DFT results

We ran PET-OMat-S (machine-learned potential) on Zn substituting for Mn in V6MnIn (space group Pm-3) (1 in 4) and found that its substitution energy E_sub is 0.12 eV.
We ran HSE06 on a Zn-on-Si substitution (next to 3 Co, 5 Sc and 1 Si) in Sc3Co2Si3 (space group No. 63) (1 in 18) and found that its substitution energy E_sub is 1.67 eV.
When a Zn-on-Ga substitution (next to 12 Fe and 2 Ga) in Fe13Ga3 (space group No. 38) (1 in 6) is calculated with PBEsol, the substitution energy E_sub is 0.62 eV.
We ran rVV10 on a Ga-on-In substitution in In2Bi2Se5 (space group No. 164) (1 in 14) and found that its substitution energy E_sub is 0.04 eV.
We ran PET-OMat-S (machine-learned potential) on H substituting for Ge in hexagonal-diamond Ge (space group P63/mmc) (1 in 48) and found that its substitution energy E_sub is 2.01 eV.
We ran MS1 on a Cu-on-Al substitution in B2 PdAl (1 in 16) (remark: doubtful: it includes the strain energy of another functional's geometry) and found that its substitution energy E_sub is 1.06 eV.
We ran r²SCAN+D3(BJ) on a Br-on-Te substitution in LaYBiTe (space group No. 160) (1 in 7) and found that its substitution energy E_sub is 0.65 eV.
When Sb substituting for Pb in Cs2PbCrCl6 (space group I4/m) (1 in 4) is calculated with PET-OMat-S (machine-learned potential), the substitution energy E_sub is 1.68 eV.
We ran HSE06 on a Li-on-Cu substitution (6-fold site) in CuFeSb (space group No. 166) (1 in 8) (remark: doubtful: it includes the strain energy of another functional's geometry) and found that its substitution energy E_sub is -0.71 eV.
When a Re-on-Al substitution in B8 AlAs (1 in 36) is calculated with HSE06 (remark: doubtful), the substitution energy E_sub is 1.82 eV.
When a Sn-on-Te substitution in β-TeO3 (1 in 8) is calculated with rev-vdW-DF2 (remark: doubtful: it includes the strain energy of another functional's geometry), the substitution energy E_sub is 1.15 eV.
When a Cl-on-S substitution (site 5 of 5) in Mg2Cd2ZnS5 (space group No. 44) (1 in 15) is calculated with r2SCAN, the substitution energy E_sub is 1.32 eV.
We ran r2SCAN on a Zn-on-Ge substitution in Mn2Ge (space group No. 194) (1 in 12) and found that its substitution energy E_sub is 0.32 eV.
We ran HSE06 on a Mg-on-Sc substitution (11-fold site) in Sc6WSb2 (space group No. 157) (1 in 18) (remark: doubtful: it includes the strain energy of another functional's geometry) and found that its substitution energy E_sub is 0.96 eV.
We ran r²SCAN-L on Co substituting for Cr in Sc2CrC2 (space group C2/m) (1 in 6) (remark: doubtful: it includes the strain energy of another functional's geometry) and found that its substitution energy E_sub is -0.08 eV.
When a K-on-Rb substitution in CsRbAuP (space group No. 11) (1 in 8) is calculated with SevenNet-l3i5+D3(BJ) (machine-learned potential), the substitution energy E_sub is -0.04 eV.
We ran PET-OMat-S (machine-learned potential) on a Se-on-P substitution (site 1 of 2) in In4P2AsSb (space group No. 82) (1 in 10) and found that its substitution energy E_sub is -0.58 eV.
When an Ir-on-Co substitution in CoAlSi (space group No. 216) (1 in 8) is calculated with r2SCAN, the substitution energy E_sub is -0.95 eV.
When an Ag-on-Nb substitution in NbO (space group No. 221) (1 in 12) is calculated with PBEsol, the substitution energy E_sub is 3.51 eV.
We ran mBEEF on an Au-on-Mg substitution (site 3 of 3) in Mg9In4 (space group No. 87) (1 in 27) (remark: doubtful: it includes the strain energy of another functional's geometry) and found that its substitution energy E_sub is -0.88 eV.
When a Sc-on-Pd substitution in pyrite-type PdN2 (1 in 8) is calculated with MACE-MPA-0 (machine-learned potential), the substitution energy E_sub is -3.77 eV.
When a Na-on-Al substitution in purple gold (AuAl2) (1 in 32) is calculated with PET-OMat-S (machine-learned potential), the substitution energy E_sub is 0.99 eV.
We ran r2SCAN on a Hg-on-In substitution in InGaAlN3 (space group No. 9) (1 in 6) and found that its substitution energy E_sub is 3.80 eV.
When an Ag-on-Zn substitution in wurtzite ZnSe (1 in 18) is calculated with HSE06 (remark: doubtful: it includes the strain energy of another functional's geometry), the substitution energy E_sub is 2.54 eV.